First-principles data

r2SCAN meta-GGA gives an O atom (bonded to 2 In and 1 Ga; 2.60 Å from the defect) at interstitial H (charge +1; as a hydroxyl; nearest metals Ga at 2.5 Å, In at 2.7 Å, Zn at 3.0 Å, In at 3.2 Å and Ga at 3.6 Å) in a-InGaZnO4 (cooling rate 270 K/ps) (remark: such values missed their lab check; a learned potential made the glass) a NQCC C_Q for ¹⁷O of 5.21 MHz and a quadrupole asymmetry parameter η of 0.41.